First-principles data

cubic Na8GeAs4 (space group Fd-3m), germanium-on-arsenic antisite (Ge_As), in the growth that favours it most by r2SCAN with HSE06 band edges (remark: further charges may be stable) → formation energy (charge +1, Fermi level at VBM) 0.53 eV
monoclinic GaNbO4 (space group C2/m), substitutional fluorine on the oxygen site (F_O), site 4i at 0.14 0 0.02, in the growth that favours it most by r2SCAN with HSE06 band edges (remark: further charges may be stable) → formation energy (charge 0, Fermi level at VBM) 0.94 eV
monoclinic LaNbO4, lanthanum-on-niobium antisite (La_Nb), in the growth that favours it most by r2SCAN with HSE06 band edges → formation energy (charge -1, Fermi level at VBM) 4.54 eV, formation energy (charge -2, Fermi level at VBM) 5.89 eV
orthorhombic RbCu2VS4 (space group Ama2), substitutional fluorine on the sulfur site (F_S), site 4b at 0.25 0.3 0.51, in the growth that favours it most by r2SCAN with HSE06 band edges (remark: further charges may be stable) → formation energy (charge -1, Fermi level at VBM) 2.82 eV
monoclinic HfO2, substitutional arsenic on the hafnium site (As_Hf), in the growth that favours it most by r2SCAN with HSE06 band edges → formation energy (charge +1, Fermi level at VBM) -0.82 eV, formation energy (charge 0, Fermi level at VBM) 1.77 eV, formation energy (charge -1, Fermi level at VBM) 3.69 eV
Sc6TeO12 (space group R-3), interstitial O, in the growth that favours it most by r2SCAN with HSE06 band edges → formation energy (charge +2, Fermi level at VBM) 0.98 eV
t-AlF3, substitutional germanium on the aluminum site (Ge_Al), site 2c at 0.25 0.25 0.09, in the growth that favours it most by r2SCAN with HSE06 band edges → formation energy (charge 0, Fermi level at VBM) 1.58 eV
rhombohedral InGaO3 (space group R-3), substitutional chlorine on the oxygen site (Cl_O), in the growth that favours it most by r2SCAN with HSE06 band edges (remark: further charges may be stable) → formation energy (charge +1, Fermi level at VBM) -0.93 eV
tetragonal BaZrN2 (space group P4/nmm), barium interstitial (Ba_i), in the growth that favours it most by r2SCAN with HSE06 band edges (remark: further charges may be stable) → formation energy (charge +2, Fermi level at VBM) -0.49 eV, formation energy (charge +1, Fermi level at VBM) 1.56 eV, formation energy (charge 0, Fermi level at VBM) 3.62 eV
TiO2(B) (space group C2/m), S on O's site, site 4i at 0.13 0 0.5, in the growth that favours it most by r2SCAN with HSE06 band edges (remark: further charges may be stable) → formation energy (charge +1, Fermi level at VBM) -0.92 eV
tetragonal K2UO4 (space group I4/mmm), substitutional tantalum on the uranium site (Ta_U), in the growth that favours it most by r2SCAN with HSE06 band edges → formation energy (charge +1, Fermi level at VBM) 0.09 eV, formation energy (charge 0, Fermi level at VBM) 1.34 eV, formation energy (charge -1, Fermi level at VBM) 2.88 eV
Ta9VO25 (space group I-4), Mo on V's site, in the growth that favours it most by r2SCAN with HSE06 band edges (remark: further charges may be stable) → formation energy (charge +1, Fermi level at VBM) -3.17 eV
rock-salt AlN, aluminum-on-nitrogen antisite (Al_N), in the growth that favours it most by r2SCAN with HSE06 band edges (remark: further charges may be stable) → formation energy (charge +4, Fermi level at VBM) 1.96 eV
Rh2O3(II)-type Al2O3, substitutional manganese on the aluminum site (Mn_Al), in the growth that favours it most by r2SCAN with HSE06 band edges (remark: further charges may be stable) → formation energy (charge +4, Fermi level at VBM) -1.28 eV, formation energy (charge 0, Fermi level at VBM) 0.83 eV
tetragonal Ba3Y2O6 (space group I4/mmm), substitutional chlorine on the oxygen site (Cl_O), site 4e at 0 0 0.3, in the growth that favours it most by r2SCAN with HSE06 band edges (remark: further charges may be stable) → formation energy (charge +1, Fermi level at VBM) -2.20 eV
β-K2CO3 (space group C2/c), interstitial K, in the growth that favours it most by r2SCAN with HSE06 band edges (remark: further charges may be stable) → formation energy (charge +1, Fermi level at VBM) -2.13 eV
trigonal Mg2TeS (space group P3m1), substitutional manganese on the magnesium site (Mn_Mg), site 1b at 1/3 2/3 0.44, in the growth that favours it most by r2SCAN+rVV10 with HSE06 band edges → formation energy (charge +2, Fermi level at VBM) 0.56 eV, formation energy (charge +1, Fermi level at VBM) -0.15 eV, formation energy (charge 0, Fermi level at VBM) 0.05 eV
laurionite-type Ba(OH)I, substitutional lanthanum on the barium site (La_Ba), in the growth that favours it most by r2SCAN+rVV10 with HSE06 band edges (remark: further charges may be stable) → formation energy (charge +1, Fermi level at VBM) -1.50 eV
Rb2ThF6 (space group P-62m), O on F's site, site 3f at 0.22 0 0, in the growth that favours it most by r2SCAN with HSE06 band edges → formation energy (charge +2, Fermi level at VBM) -1.17 eV
tetragonal TmOI (space group P4/nmm), substitutional chlorine on the oxygen site (Cl_O), in the growth that favours it most by r2SCAN+rVV10 with HSE06 band edges (remark: further charges may be stable) → formation energy (charge +1, Fermi level at VBM) -0.95 eV
trigonal MgGeTeO6 (space group P-31c), tellurium-on-germanium antisite (Te_Ge), in equilibrium with the phases into which the crystal would decompose by r2SCAN with HSE06 band edges (remark: further charges may be stable) → formation energy (charge +2, Fermi level at VBM) -3.51 eV, formation energy (charge +1, Fermi level at VBM) -0.26 eV, formation energy (charge 0, Fermi level at VBM) 3.02 eV
BaHfN2 (space group P4/nmm), S on N's site, site 2c at 0.25 0.25 0.68, in the growth that favours it most by r2SCAN with HSE06 band edges (remark: further charges may be stable) → formation energy (charge +1, Fermi level at VBM) -0.32 eV
orthorhombic SrLuCuS3 (space group Cmcm), substitutional manganese on the copper site (Mn_Cu), in the growth that favours it most by r2SCAN with HSE06 band edges (remark: further charges may be stable) → formation energy (charge +1, Fermi level at VBM) -0.60 eV, formation energy (charge 0, Fermi level at VBM) 1.55 eV
orthorhombic Ba2Nb2O7 (space group Cmc21), substitutional fluorine on the oxygen site (F_O), site 4a at 0 0.3 0.21, in the growth that favours it most by r2SCAN with HSE06 band edges (remark: further charges may be stable) → formation energy (charge 0, Fermi level at VBM) 0.53 eV